Computed values

[HSE] HgSrO2 (space group R-3m): a = 3.853 angstrom, lattice parameter c = 19.02 angstrom, density = 6.523 g cm⁻³, mean nearest-neighbour distance = 2.100 angstrom, average distance between Sr and its 6 nearest neighbours = 2.535 angstrom
[BEEF-vdW] La2AsBi (space group R-3m): DOS near E_F (about ±0.2 eV) = 0.138 states/eV per atom
[r²SCAN] ZnAl3 (space group C2/m), (010)-oriented surface, 8.4 Å film: E_vac − E_F = 3.9 eV
[MGGAC] LiCdPSe4 (space group I-4), (100)-oriented surface, 9.3 Å film: ionization potential (IP) = 6.5 eV
[GGA-PBEsol] Hf3N (space group R-3c): K_0 = 160 GPa
[r²SCAN] V4Ni5 (space group I4/mmm): DOS near E_F (about ±0.4 eV) = 1.133 states/eV per atom
[r²SCAN] KCrS2 (potassium chromium disulfide) (space group P-3m1), (11-20)-oriented surface, 5.4 Å film: mean nearest-neighbour distance = 2.461 angstrom, slab thickness between the outermost nuclei = 4.701 angstrom, smallest interatomic separation = 2.242 angstrom
[r²SCAN] TiAgIn (space group C2/m), (100) surface, 14.3 Å film: surface energy = 1.2 J/m^2
[SevenNet-0 (machine-learned potential)] BaCo6As4 (space group I4/mmm) (remark: without LO-TO splitting): highest-frequency Γ mode without LO–TO splitting = 276 1/cm
[GGA-PBEsol] FeNi2 (space group I41/amd), (101) surface, 10.3 Å film: surface energy = 2.8 J/m^2
[r²SCAN+rVV10] Ti4Co3Pd (space group R-3m), neutral Co on the Pd site, 32-atom cell, from the pure elements: formation energy = -0.2 eV
[HSE] Mo5Cr3N8 (space group Pmm2), neutral Mo vacancy (site 4 of 4), 32-atom cell, from the pure elements (remark: doubtful: it includes the strain energy of another functional's geometry): formation energy = -5.5 eV